Sr2TiO3F2 [P4/nmm] by r2SCAN -> wavenumber of the highest-lying longitudinal polar phonon 893 1/cm
TcBr3 [Pmmn] by r2SCAN+rVV10 and PBEsol+U -> wavenumber of the highest-lying longitudinal polar phonon 274 1/cm
wolframite InTaO4 by r2SCAN -> wavenumber of the highest-lying longitudinal polar phonon 812 1/cm
In3PS3 [Pmn2_1] by r2SCAN and r2SCAN+rVV10 -> wavenumber of the highest-lying longitudinal polar phonon 381 1/cm
GeBr2F10 [P2_1/c] by r2SCAN and r2SCAN+rVV10 -> wavenumber of the highest-lying longitudinal polar phonon 731 1/cm
Zr3TiS8 [R-3m] by r2SCAN and r2SCAN+rVV10 -> wavenumber of the highest-lying longitudinal polar phonon 359 1/cm
C22H12MnO8 [P-1] by r2SCAN+rVV10 and HSE06 -> wavenumber of the highest-lying longitudinal polar phonon 3205 1/cm
Bi2Cu(SeO3)4 [P2_1/c] by r2SCAN and HSE06 -> wavenumber of the highest-lying longitudinal polar phonon 842 1/cm
Mg3HgSe4 [P-43m] by r2SCAN and r2SCAN+rVV10 -> wavenumber of the highest-lying longitudinal polar phonon 329 1/cm
BiCuSF2 [Cmcm] by r2SCAN -> wavenumber of the highest-lying longitudinal polar phonon 453 1/cm
MnInTeO6 [Pc] by r2SCAN+U and HSE06 -> wavenumber of the highest-lying longitudinal polar phonon 781 1/cm
Co2GeO4 [R-3m] by r2SCAN+U and PBEsol+U -> wavenumber of the highest-lying longitudinal polar phonon 743 1/cm
KAgCO3 [Ibca] by r2SCAN -> wavenumber of the highest-lying longitudinal polar phonon 1559 1/cm
SrAl2C2 [P-3m1] by r2SCAN -> wavenumber of the highest-lying longitudinal polar phonon 704 1/cm
FeInGaF6 [C2] by r2SCAN+U and HSE06 -> wavenumber of the highest-lying longitudinal polar phonon 524 1/cm
MgSO4 [Pnma] by r2SCAN -> wavenumber of the highest-lying longitudinal polar phonon 1290 1/cm
titanite-type CaAlTaO5 by r2SCAN -> wavenumber of the highest-lying longitudinal polar phonon 898 1/cm
wurtz-stannite AgCd2GaSe4 [Pmn21] by r2SCAN and r2SCAN+rVV10 -> wavenumber of the highest-lying longitudinal polar phonon 260 1/cm
rutile MgF2 by r2SCAN -> wavenumber of the highest-lying longitudinal polar phonon 623 1/cm
Pb2ZrTiO6 [P4mm] by r2SCAN -> wavenumber of the highest-lying longitudinal polar phonon 809 1/cm
Ba2AlRuO6 [Fm-3m] by r2SCAN and HSE06 -> wavenumber of the highest-lying longitudinal polar phonon 675 1/cm
Cu2B2Se3S [C2] by r2SCAN -> wavenumber of the highest-lying longitudinal polar phonon 630 1/cm
Ba3Ta2VO9 [P-3m1] by r2SCAN+U and HSE06 -> wavenumber of the highest-lying longitudinal polar phonon 796 1/cm
PdBr2 [C2/c] by r2SCAN and r2SCAN+rVV10 -> wavenumber of the highest-lying longitudinal polar phonon 264 1/cm